Within r2SCAN meta-GGA, an iron dopant on a lanthanum site (Fe_La) in hexagonal lanthanum(III) oxide (net spin 6 μB at charge +1 and 5 μB at charge 0) (remark: the spin is unsure; the host itself traps this carrier about as well; this method missed its lab check) is found to have a trap level E_t − E_v (+1/0) of 0.06 eV and a trap depth E_c − E_t (+1/0) of 4.16 eV.
The band of the rock of CH3 bonded to N (mixed with the antisymmetric N-C stretch of CH3 bonded to N; the 3rd highest in wavenumber of 3 such; 7 modes per cell) at the reacting site after the step Hf(NMe2)4 → Hf(NMe2)3* + NMe2* on bare Ge(100), with buckled dimers (p(2×2)) (1.3 nm² cell) was studied in r2SCAN+rVV10 (remark: the product may have lower forms), where its intensity-weighted centroid of the harmonic frequencies equals 1079 cm⁻¹ and its vibrational wavenumber in the harmonic approximation with hydrogen exchanged for deuterium equals 830 cm⁻¹.
The calcium–vacancy complex (Ca_Ga–V_Ga) in wurtzite gallium mononitride (space group P6₃mc) (net spin 2 μB at charge -2 and 1 μB at charge -3) was studied in HSE06 + one-dimensional multiphonon theory (remark: one charge is never the lowest (negative U); the pair isn't bound at some charges; from an extrapolated curve; depends on where the coupling is taken; such values missed their lab check badly, and real capture can be far faster), where its direct multiphonon electron capture cross-section at 300 K, charge state -2 equals 4.2e-23 cm², its direct multiphonon electron capture cross-section at 150 K, charge state -2 equals 3.1e-24 cm², its direct multiphonon electron capture cross-section at 450 K, charge state -2 equals 1.7e-22 cm², its electron trapping coefficient at 300 K via direct multiphonon emission, trap charge state -2 prior to capture equals 1.1e-15 cm³/s and its activation energy of the electron capture cross-section near 300 K, charge state -2 equals 0.09 eV.
Within PBE0-D3(BJ)/SMD//B3LYP-D4 with no outer waters, the aqueous conversion of [GaF3(OH)(H2O)]⁻ (trigonal bipyramidal, singlet) to [GaF3(OH)(H2O)2]⁻ (octahedral, singlet) (balanced by liquid water) (remark: not checked against measurements) is found to have a ΔG° at 25 °C of 28.8 kJ/mol.